the reaction Ni(CH2CHCH2)2* → Ni(CH2CHCH2)(CH2CCH2)* + H* on Si-terminated NiSi2(111) precovered with 7.8 Cl per nm² (1.15 nm² cell) was studied in optB88-vdW//rev-vdW-DF2 (remark: the same calculation in rev-vdW-DF2 missed its lab check on clean surfaces' barriers; the surface itself rearranges; the layer rearranges into a higher form than its reference, and a lower one may exist; it binds differently on the clean surface), where its difference in gas-referenced transition-state energy between the covered and clean surfaces (covered − clean) equals 3.35 eV.
Within r2SCAN meta-GGA, an O atom (bonded to 2 In and 1 Ga; 3.01 Å from the defect) at an O vacancy (charge +2; the missing O was bonded to 2 In and 1 Ga; nearest metals In at 2.2 Å, In at 2.3 Å, Ga at 2.8 Å, Ga at 3.3 Å and Ga at 3.5 Å) in amorphous oxide of In and Ga in the atomic ratio 1:2 (remark: not checked against measurements; a learned potential made the glass; includes a lasting rearrangement of the glass; without the cell's charged background, about 0.2 eV higher per unit of positive charge; with the core hole its sign may differ) is found to have an initial-state O 1s core-level shift (CLS) from the mean O binding energy in the defect-free film of -0.11 eV and an initial-state O 1s core-level binding energy shift relative to the same atom in the defect-free structure of 0.16 eV.
Within BEEF-vdW on rev-vdW-DF2 geometries, an ordered monolayer of the amine C4H11N (R-NH2 → RNH2*, R = butyl) on bare TiC(100) surface (4.29 molecules/nm², 2 per cell) (remark: not checked against measurements) is found to have a grafting energy per molecule from the vapour onto the ungrafted surface (favourable when negative) of -0.72 eV and a φ (uncoated substrate) of 4.65 eV.
a Ge dangling bond (backed by three Ge) near the interface of SiO2 on Ge(001) (0.7 Å into the Ge from interface 1, total charge 0, reaction: Ge• + NH3 → Ge-NH2 + H) was studied in r2SCAN+rVV10 (remark: one path at one site in one model; the released atom ends up bonded, not free; the bonds that change differ from those named; not checked against measurements), where its energy at the top of the minimum-energy path relative to the unreacted neutral dangling bond and isolated NH3 equals 1.38 eV.
A tungsten-on-hafnium substitution paired with a carbon-on-oxygen substitution in ordered Hf0.5Zr0.5O2 in Pc (polar orthorhombic phase, Hf and Zr in alternate (001) planes, charge -1, spin 1/2, on the O site with 1 Hf and 2 Zr at a mean 2.11 Å, about C1 symmetry, nucleus: Hf with 7 O at 2.03 to 2.28 Å, 3.75 Å from the atom with the most spin) was studied in r2SCAN on HSE06 geometries, where its integrated spin magnetization in the atom's Voronoi volume equals 0.003 electrons.
Within r2SCAN meta-GGA, 4H-SiC (P63mc) with Se on 1.56% of the C sites (7.6×10²⁰ cm⁻³) (periodic array of neutral dopants, site beside 4 Si (hexagonal), at the undoped r2SCAN lattice, site symmetry m, no spin-orbit coupling) (remark: not checked against measurements; another form is close in energy, and other methods may prefer it) is found to have a dopant-induced VB edge shift (host-core reference) of -0.002 eV, a spectral weight retained by the valence band edge of 95 %, a VBM weight on Se of 3.0 %, a conduction-band shift ΔE_c relative to the undoped crystal, aligned at the host cores of -0.035 eV, a retained spectral weight at the conduction band minimum (CBM) of 75 % and a Se-projected weight of the conduction-band edge of 1.5 %.
interstitial Cu near the interface of amorphous Al2O3 on amorphous InGaZn4O7 (1.8 Å into the amorphous Al2O3 from interface 1, bonded to 4 O at charge +3, bonded to 4 O at charge +1) was studied in HSE06 hybrid DFT (remark: one site in one model), where its total spin magnetisation in charge state +2 equals 1 Bohr magnetons, its d(Cu–O), shortest bond of the Cu atom, q = +2 equals 1.854 angstrom, its Q(Cu) from IAO analysis, charge state +2 equals 1.26 e and its peak single-atom spin from Hirshfeld population analysis, on Cu, in the +2 charge state equals 0.67 Bohr magnetons.
Within r2SCAN on HSE06 geometries, a hafnium-on-silicon substitution paired with a carbon-on-silicon substitution in β-Si3N4 (charge +1, spin 1/2, about C1 symmetry, nucleus: Si with 4 N at 1.73 to 1.74 Å, 1.73 Å from the atom with the most spin) (remark: the isotropic part lacks core polarization) is found to have an A_iso(²⁹Si) of 29.7 MHz and a ²⁹Si anisotropic hyperfine parameter b (with A∥ = a + 2b) of 0.66 MHz.
Within rev-vdW-DF2, diethylzinc on bare RuO2(110) (coverage 0.85 per nm², reacted: split into ZnC2H5 (on O) and C2H5 (on O), 1 Zn-C bond opened) (remark: the same calculation in r2SCAN+rVV10 missed its lab check; other products may be lower) is found to have an adsorption energy of the reacted state relative to the gas-phase molecule (negative if exothermic) of -2.97 eV.
Na on Mg's site next to Na on Mg's site in MgO in Fm-3m (charge 0, spin 1, about D2h symmetry, nucleus: Mg with 6 O at 2.03 to 2.12 Å, 2.05 Å from the atom with the most spin, mean of 4 alike) was studied in HSE06 hybrid DFT (remark: HSE06, which gave the structure, may spread the hole too far), where its ²⁵Mg nuclear quadrupole coupling constant equals -2.52 MHz, its quadrupole asymmetry parameter equals 0.76, its integrated spin magnetization in the atom's Voronoi volume equals -0.004 electrons, its integrated s spin density inside the atomic PAW sphere equals -0.002 electrons, its p contribution to the site's PAW-sphere spin magnetisation equals -0.001 electrons and its d-projected spin magnetization within the atom's PAW sphere equals 0.001 electrons.
a single Pt adatom at a B step (with a triangular microfacet) of Hf(0001) was studied in transition-state theory on PBEsol (remark: the same calculation in r2SCAN+rVV10 missed its lab check on barriers), where its rate constant k(25 °C) per path for descent of the step by hopping equals 1.1e-14 s⁻¹, its rate constant k(100 °C) per path for descent of the step by hopping equals 2.1e-09 s⁻¹, its rate constant k(250 °C) per path for descent of the step by hopping equals 0.0023 s⁻¹ and its rate constant k(400 °C) per path for descent of the step by hopping equals 5.0 s⁻¹.
A copper interstitial in ordered Ga0.75Al0.25P in P-43m (alloy with an ordered atomic arrangement) was studied in r2SCAN meta-GGA (remark: a lower state may be missing; the spin is unsure), where its number of singly occupied orbitals in the +1 charge state equals 0.0, its number of singly occupied orbitals in the 0 charge state equals 1 and its μ_Cu in the PAW sphere at defect charge state q = 0 equals 0.08 Bohr magnetons.
A phosphorus-on-silicon substitution paired with a phosphorus-on-silicon substitution in alpha-quartz SiO2 in P3_221 (total magnetic moment 0 μB for q = +2 and 1 μB for q = +1) was studied in DD-r2SCAN (remark: one charge is never the lowest (negative U); the pair isn't bound at some charges; one vibration describes it poorly; from an extrapolated curve; such barriers missed their lab check, and real ones can be far lower), where its height of the crossing point above the initial-state minimum in the configuration coordinate diagram, electron capture at q = +2 equals 0.00 eV, its nonradiative electron capture barrier in the Marcus approximation, charge state +2 before capture equals 0.00 eV and its non-radiative hole-capture barrier by Marcus theory, starting from charge state +1 equals 0.31 eV.
Within r2SCAN with semicore states, an O atom (bonded to 1 In, 1 Ga and 1 Zn at 1.82 to 2.09 Å) (the higher in coupling of 2 such) in amorphous multicomponent oxide with In, Ga and Zn cations in a mole ratio of 3:1:1 (defect-free, melt-quenched sample 8) (remark: such values missed their lab check; a learned potential made the glass) is found to have a NQCC C_Q for ¹⁷O of 4.68 MHz.
Nb on Y's site in YAG (Y3Al5O12) in Ia-3d was studied in HSE06 hybrid DFT (remark: less sure for a partly filled d or f shell; the carriers may be the host's own; a charge may not be stable; the host's gap may be too narrow), where its (0/-) level relative to the valence band maximum equals 5.94 eV and its (0/-) level's depth below the conduction band minimum equals 0.34 eV.
Within r2SCAN molecular dynamics, the recoil ejection of HfCl from the surface of amorphous HfO2 surface with 6.7 nm⁻² OH, modified by OH→Cl replacement at 1.7 nm⁻² (HfCl with its shared ligands kicked outward normal to the surface, its Hf bonded to 6 surface O atoms and its Cl atoms making 1 bonds to surface Hf, Hf 3.57 Å under the uppermost atom, 1.19 nm², 0 K) (remark: not checked against measurements; a learned potential made the glass) is found to have an outward E_kin of HfCl(OH)3 after escape (estimate for 14.32 eV recoil) of 1.49 eV, an outward E_kin of HfCl(OH)3 after escape (estimate for 18.65 eV recoil) of 5.02 eV and an outward E_kin of HfCl(OH)3 after escape (estimate for 31.09 eV recoil) of 14.73 eV.
Ti on Al's site in Al8SbAs7 in F-43m (an ordered alloy, on the 16e site with 4 As neighbours at a mean 2.48 Å, in the growth that favours it most, with chemical potentials relative to the elements of -1.11 eV for Ti and -0.23 eV for Al) was studied in r2SCAN with HSE06 band edges (remark: not checked against measurements), where its defect formation energy at the valence band maximum (q = +1) equals 0.90 eV, its defect formation energy at the valence band maximum (q = 0) equals 1.59 eV, its defect formation energy at the valence band maximum (q = -1) equals 3.06 eV and its defect formation energy E^f for a mid-gap Fermi level equals 1.59 eV.
Within r2SCAN meta-GGA, BAs in F-43m ((100) equi-biaxial tensile straining with free Poisson relaxation perpendicular to the plane) is found to have a M_biaxial (small-strain limit) of 323 GPa.
Li+Nb co-substituted rocksalt GaN (cation-site fractions: 16.7% Li, 16.7% Nb) (σ = 0, single SQS configuration, Ga32Li8Nb8N48) was studied in r2SCAN meta-GGA (remark: the same calculation in r2SCAN+rVV10 missed its lab check), where its energy referenced to the wurtzite polymorph equals 337.3 meV per formula unit.
Within r2SCAN+rVV10, the reaction 1/2 F2(g) → F(surface) on ruthenium (10-10) surface, bare before adsorption, with 26.2 × 10¹⁴ F atoms/cm² adsorbed (0.92 nm^2 surface supercell) (remark: this method missed its lab check; a rebuilt layer, which a real surface needn't reach; its electronic state is in doubt; r2SCAN+rVV10's magnetism here may be an artefact) is found to have an avg. reaction energy, zero to current coverage of -2.70 eV and a mean reaction energy between 17.4 nm⁻² and this coverage of -2.09 eV.
An In atom (neighbours O at 2.06, 2.17, 2.17, 2.22 and 2.23 Å; H at 1.92 Å; nearest metal In at 2.97 Å; 1.92 Å from the defect) at interstitial H (charge -1; as H on metal; nearest metals In at 1.9 Å, In at 2.0 Å, In at 2.2 Å, In at 3.0 Å and Zn at 3.3 Å) in amorphous In-Zn oxide (In:Zn = 2:1) was studied in r2SCAN meta-GGA (remark: not checked against measurements; a learned potential made the glass; usually not the lowest form at this charge; includes a lasting rearrangement of the glass; without the cell's charged background, about 0.2 eV higher per unit of positive charge; with the core hole its sign may differ), where its initial-state In 1s core-level shift (CLS) from the mean In binding energy in the defect-free film equals 0.01 eV and its initial-state In 1s core-level binding energy shift relative to the same atom in the defect-free structure equals 0.31 eV.
An O atom (neighbours Ga at 1.96 Å (which has 5 O), In at 2.22 Å (4 O), In at 2.25 Å (6 O), In at 2.27 Å (5 O); 2.55 Å from the defect) at an O vacancy holding one H (charge -1; as H on metal; the missing O was bonded to 3 In and 1 Ga; nearest metals In at 2.1 Å, In at 2.2 Å, Ga at 2.5 Å, In at 2.7 Å and In at 3.6 Å) in amorphous oxide of In and Ga in the atomic ratio 3:1 was studied in LAK ΔSCF on r2SCAN geometries (remark: not checked against measurements; a learned potential made the glass; it may ionize in a larger cell; metals trap two of the electrons, and in HSE06 such forms are almost never as stable as charge +1; without the cell's charged background, about 0.2 eV higher per unit of positive charge), where its ΔE_B(O 1s) with respect to the pristine-film O average equals 0.42 eV.
Within DFT-LDA, wurtzite AlN with Mg on 8.33% of the cation sites and Si on 8.33% of the cation sites ((0001) film at 0% biaxial strain, one quasi-random Al40Mg4Si4N48 cell, uniform polarization reversal through the layered hexagonal structure) (remark: not checked against measurements) is found to have a polarization switching barrier of 387.6 meV per formula unit, an energy of the switched state relative to the initial state, with the dopant sites unchanged of 2.0 meV per formula unit and a spontaneous polarisation along c, taken as half the switched charge of 136.2 μC/cm2.
The reaction GaCH3(g) + H* → GaH(CH3)* (insertion in a surface bond) at a surface N atom on H/InN(000-1) (H-covered to 0.75 monolayer, 1.30 nm² periodic surface cell) was studied in r2SCAN+rVV10, where its interatomic distance of the newly created Ga-N bond in the reaction product equals 2.08 angstrom and its interatomic distance of the newly created Ga-H bond in the reaction product equals 1.58 angstrom.